Crystal	Space group	Functional	Result
C9H22ClNO6	P-1	r2SCAN+rVV10	zz component of the N electric-field-gradient tensor in its principal axis system -2.70 ×10²¹ V/m²; electric field gradient asymmetry η at the nitrogen nucleus 0.07; magnitude of e²qQ/h at the N site 1.34 MHz; frequency of the uppermost N NQR line 1.03 MHz; zz component of the Cl electric-field-gradient tensor in its principal axis system 3.79 ×10²¹ V/m²; electric field gradient asymmetry η at the chlorine nucleus 0.68
HfZr2Ni2Pd2As4	Pm	r2SCAN	zz component of the Hf electric-field-gradient tensor in its principal axis system -7.16 ×10²¹ V/m²; electric field gradient asymmetry η at the hafnium nucleus 0.34; magnitude of e²qQ/h at the Hf site 583 MHz; frequency of the uppermost Hf NQR line 123 MHz
BaPd6In12	R-3m	r2SCAN	zz component of the Ba electric-field-gradient tensor in its principal axis system -1.47 ×10²¹ V/m²; electric field gradient asymmetry η at the barium nucleus 0.00; magnitude of e²qQ/h at the Ba site 8.41 MHz; frequency of the uppermost Ba NQR line 4.20 MHz; zz component of the Pd electric-field-gradient tensor in its principal axis system -0.76 ×10²¹ V/m²; electric field gradient asymmetry η at the palladium nucleus 0.48
HfTaCo	Fmmm	r2SCAN	zz component of the Hf electric-field-gradient tensor in its principal axis system -25.6 ×10²¹ V/m²; electric field gradient asymmetry η at the hafnium nucleus 0.95; magnitude of e²qQ/h at the Hf site 2086 MHz; frequency of the uppermost Hf NQR line 403 MHz; zz component of the Ta electric-field-gradient tensor in its principal axis system 8.10 ×10²¹ V/m²; electric field gradient asymmetry η at the tantalum nucleus 0.29